r2SCAN run on Y2Pt9Sn [P4/mmm] finished: nearest neighbours (Pt–Pt) = 2.83 Å, nearest neighbours (Pt–Sn) = 2.83 Å, nearest neighbours (Y–Pt) = 2.88 Å
r2SCAN run on Li3Mg(CO3)(PO4) [P21] finished: nearest neighbours (C–O) = 1.28 Å, nearest neighbours (P–O) = 1.54 Å, nearest neighbours (Li–O) = 1.95 Å, nearest neighbours (Mg–O) = 1.96 Å
r2SCAN run on Mg3Rh2Zn4 [C2/m] finished: nearest neighbours (Mg–Rh) = 2.64 Å, nearest neighbours (Zn–Zn) = 2.66 Å
r2SCAN+U run on CaCuMg14O16 [Pmmm] finished: nearest neighbours (Cu–O) = 1.95 Å, nearest neighbours (Mg–O) = 2.04 Å, nearest neighbours (Ca–O) = 2.14 Å
r2SCAN+rVV10 run on Ba2CuAs2 [C2/m] finished: nearest neighbours (Cu–As) = 2.41 Å, nearest neighbours (Ba–As) = 3.30 Å, nearest neighbours (Ba–Ba) = 3.37 Å
r2SCAN run on SrLa2Ni [C2/m] finished: nearest neighbours (La–Ni) = 2.62 Å, nearest neighbours (Sr–Sr) = 4.06 Å
r2SCAN run on Cu2ZnO4 [R3m] finished: nearest neighbours (Cu–O) = 1.91 Å, nearest neighbours (Zn–O) = 1.93 Å
r2SCAN run on NaMnHfS4 [Cm] finished: nearest neighbours (Mn–S) = 2.42 Å, nearest neighbours (Hf–S) = 2.48 Å, nearest neighbours (Na–S) = 2.83 Å